First-principles data

| Formula | Case | Functional | Remark | Result |
|---|---|---|---|---|
| a-SiO2 with an OH site density of 4.1 sites/nm² | reaction [C6H4N3]* + RuO4 → [C6H4N3]O2RuO2* at a full inhibitor layer of benzotriazole (bound by benzotriazole + OH* → C6H4N3* + H2O; 2.1 per nm²), 1.45 nm² cell, gas at 10 Pa | transition-state theory on rev-vdW-DF2//r2SCAN+rVV10 | not checked against measurements; one patch of a glass that a learned potential made; the product can fall back, so it assumes a further step that takes 1 s; the slab has a lower form; with estimated vibrations | log10 of the net rate per site in s⁻¹, ignoring competing reactions (150 °C) -4.7; log10 of the net rate per site in s⁻¹, ignoring competing reactions (250 °C) -6.1; log10 of the net rate per site in s⁻¹, ignoring competing reactions (350 °C) -7.1 |
| a-Al2O3 with an OH site density of 7.2 sites/nm² | reaction CoCp(CO)2 → Co(C5H5)(CO)* + CO (CoCp(CO)2 = dicarbonyl(cyclopentadienyl)cobalt), 1.11 nm² cell, gas at 10 Pa | transition-state theory on HSE06-D3(BJ)//r2SCAN+rVV10 | r2SCAN+rVV10 missed its lab check on sticking probabilities; includes a surface proton's move; its electronic state is in doubt; one patch of a glass that a learned potential made; the slab has a lower form; with estimated vibrations | log10 of the net rate per site in s⁻¹, ignoring competing reactions (150 °C) -6.1; log10 of the net rate per site in s⁻¹, ignoring competing reactions (250 °C) -5.0; log10 of the net rate per site in s⁻¹, ignoring competing reactions (350 °C) -4.2; log10 of the net rate per site in s⁻¹, ignoring competing reactions (450 °C) -3.6 |
| β-Si3N4(0001) (surface groups per nm²: 6.0 Si-H, 6.0 NH) | reaction N-H* + SiMe3(NMe2) → N-SiMe3* + HNMe2 (SiMe3(NMe2) = (dimethylamino)trimethylsilane), 1.50 nm² cell, gas at 10 Pa | transition-state theory on r2SCAN+rVV10 | this method missed its lab check on sticking probabilities | log10 of the net rate per site in s⁻¹, ignoring competing reactions (150 °C) -24.7; log10 of the net rate per site in s⁻¹, ignoring competing reactions (250 °C) -20.9; log10 of the net rate per site in s⁻¹, ignoring competing reactions (350 °C) -18.3; log10 of the net rate per site in s⁻¹, ignoring competing reactions (450 °C) -16.4 |
| bare Ru(0001) | reaction [C6H6N]* + HfCp2Cl2 → Cl* + [C6H6N]Hf(C5H5)2Cl* (HfCp2Cl2 = dichlorobis(cyclopentadienyl)hafnium) at a full inhibitor layer of aniline (bound by aniline → C6H6N* + ½ H2; 1.9 per nm²), 1.57 nm² cell, gas at 10 Pa | transition-state theory on rev-vdW-DF2//r2SCAN+rVV10 | not checked against measurements; the product can fall back, so it assumes a further step that takes 1 s; with estimated vibrations | log10 of the net rate per site in s⁻¹, ignoring competing reactions (150 °C) -0.2; log10 of the net rate per site in s⁻¹, ignoring competing reactions (250 °C) -2.9; log10 of the net rate per site in s⁻¹, ignoring competing reactions (350 °C) -4.8 |
| bare W(110) surface | reaction HfCp(NMe2)3 → C11H22HfN3* + H* (by C-H scission; HfCp(NMe2)3 = (cyclopentadienyl)tris(dimethylamido)hafnium) at a full inhibitor layer of thiophene (bound by thiophene → C4H4S*; 2.7 per nm²), 1.48 nm² cell, gas at 10 Pa | transition-state theory on r2SCAN+rVV10 | not checked against measurements; a product has no bond to the surface, and might desorb; assumes that the H is carried off; with estimated vibrations | log10 of the net rate per site in s⁻¹, ignoring competing reactions (150 °C) -7.8; log10 of the net rate per site in s⁻¹, ignoring competing reactions (250 °C) -7.6; log10 of the net rate per site in s⁻¹, ignoring competing reactions (350 °C) -7.5 |
| amorphous MoO3 with 4.1 OH per nm² (a model of molybdenum's native oxide) | reaction Hacac → acac* + H* (by O-H scission; Hacac = acetylacetone (enol)), 1.46 nm² cell, gas at 10 Pa | transition-state theory on optB88-vdW//r2SCAN+rVV10 | r2SCAN+rVV10 missed its lab check on sticking probabilities; a structure isn't fully relaxed; one patch of a glass that a learned potential made; the product can fall back, so it assumes a further step that takes 1 s; the product is barely a minimum; with estimated vibrations | log10 of the net rate per site in s⁻¹, ignoring competing reactions (150 °C) -6.6; log10 of the net rate per site in s⁻¹, ignoring competing reactions (250 °C) -8.1; log10 of the net rate per site in s⁻¹, ignoring competing reactions (350 °C) -9.2; log10 of the net rate per site in s⁻¹, ignoring competing reactions (450 °C) -9.9 |